{"formula": "SrCa2SSe2", "sg": "No. 71", "xc": "HSE06", "remark": "doubtful", "electron band mass [m_0]": 0.39}
{"formula": "BaSrNCl", "sg": "No. 160", "xc": "PET-MAD-S 1.6 (machine-learned potential)", "mean atomic volume [Å^3/atom]": 25}
{"formula": "LaPdIn3", "sg": "No. 107", "xc": "r2SCAN", "volumetric mass density [g/cm³]": 7.856, "mean NN distance [Å]": 2.792, "cell length a [Å]": 4.633, "lattice parameter c [Å]": 11.61, "mean distance d_avg of the 5 nearest atoms from the Pd site [Å]": 2.653}
{"formula": "VTe2", "sg": "P63mc", "xc": "rVV10", "density of states within about 0.2 eV of the Fermi energy [states/eV per atom]": 0.917, "spin polarization ratio near the Fermi energy [%]": 70.07, "maximum local spin moment [Bohr magnetons]": 1.325}
{"formula": "SrLaO4", "sg": "Cm", "case": "+1.5% biaxial strain in the (100) plane", "xc": "r2SCAN", "total energy per atom referenced to zero strain [meV/atom]": 1.917, "mean in-plane stress (negative in compression) [GPa]": 1.230}
{"formula": "Ti3VIn2", "sg": "P4/mmm", "case": "at 10 GPa", "xc": "PET-OMat-S (machine-learned potential)", "mean atomic volume [Å^3/atom]": 17}
{"formula": "LaPtNAs", "sg": "P4/nmm", "xc": "HSE06", "remark": "without LO-TO splitting", "highest optical phonon frequency at Γ [cm^-1]": 702}
{"formula": "H4NF-I", "case": "at 6 GPa", "xc": "HSE06", "calculated band gap Eg [eV]": 8.2}
{"formula": "ScCuPb", "sg": "No. 216", "xc": "WC", "density of states within about 0.2 eV of the Fermi energy [states/eV per atom]": 0.176, "⟨vF⟩ [10⁵ m/s]": 3.998}
{"formula": "RbLiTeI6", "sg": "No. 149", "xc": "r²SCAN+D3(BJ)", "remark": "without LO-TO splitting", "highest optical phonon frequency at Γ [cm^-1]": 227}
{"formula": "TaS", "sg": "No. 194", "xc": "LDA", "remark": "without LO-TO splitting", "highest optical phonon frequency at Γ [cm^-1]": 403}
{"formula": "ScNbS4", "sg": "No. 13", "xc": "HSE06", "formation energy per atom [eV atom⁻¹]": -1.3}
{"formula": "NaBeSb", "sg": "No. 187", "xc": "AM05", "remark": "without LO-TO splitting", "highest optical phonon frequency at Γ [cm^-1]": 538}
{"formula": "Ge2SeTe", "sg": "R3m", "case": "+1% biaxial strain in the (0001) plane", "xc": "LDA", "total energy per atom referenced to zero strain [meV/atom]": 1.430, "mean in-plane stress (negative in compression) [GPa]": 0.904}
{"formula": "Cu2AgZn", "sg": "No. 6", "xc": "HSE06", "mean atomic volume [Å^3/atom]": 14}
{"formula": "BaAl2O4", "sg": "P6322", "case": "+5.4% shear strain between [1-100] and [0001]", "xc": "r2SCAN", "minimum optical phonon frequency ω_min at the Γ point (imaginary modes negative) [cm^-1]": 49.75, "one-third of the trace of the high-frequency dielectric tensor": 2.851, "n∞ (orientational average)": 1.689, "lab value": "unstrained BaAl2O4 (P63): refractive index 1.683 (at 589 nm)"}
{"formula": "D022 TaPt3", "sg": "I4/mmm", "xc": "HSE06", "minimum optical phonon frequency ω_min at the Γ point (imaginary modes negative) [cm^-1]": 111.2}
{"formula": "BaCu2O2", "sg": "No. 141", "xc": "r²SCAN+D3(BJ)", "minimum optical phonon frequency ω_min at the Γ point (imaginary modes negative) [cm^-1]": 48.55, "one-third of the trace of the high-frequency dielectric tensor": 5.599, "n∞ (orientational average)": 2.366}
{"formula": "Ga2AlAs3", "sg": "I-4m2", "xc": "evGW0@r²SCAN", "calculated minimum vertical band gap [eV]": 2.004}
{"formula": "hexagonal BN", "xc": "r²SCAN+rVV10", "remark": "doubtful: two programs disagree under rev-vdW-DF2", "κl,avg (300 K) [W/(m·K)]": 232.8, "lattice thermal conductivity perpendicular to the c axis at 300 K [W/(m·K)]": 345.5, "isotropic average of the lattice thermal conductivity tensor at 300 K in the absence of isotopic disorder [W/(m·K)]": 289.9, "lab value": "thermal conductivity 20 W/(m K) (α (hexagonal), ceramic), thermal conductivity 602 W/(m K) (h-BN, in the basal plane, 298 K, trilayer, uncertainty 247)"}
{"formula": "Cu2HgGeS2Te2", "sg": "No. 42", "xc": "MS-PBEl", "remark": "doubtful: it includes the strain energy of another functional's geometry", "formation energy per atom [eV atom⁻¹]": -0.1}
{"formula": "Nb3Ru4Cu", "sg": "No. 139", "case": "-1.2% isotropic strain within the (001) plane", "xc": "PBEsol", "mean atomic volume [Å^3/atom]": 15}
{"formula": "Hf3TiN3", "sg": "No. 160", "xc": "SevenNet-0 (machine-learned potential)", "minimum optical phonon frequency ω_min at the Γ point (imaginary modes negative) [cm^-1]": 59.06}
{"formula": "HfGeO4", "sg": "No. 141", "xc": "G0W0+BSE", "refractive index n at 589 nm with electron-hole interaction": 1.946}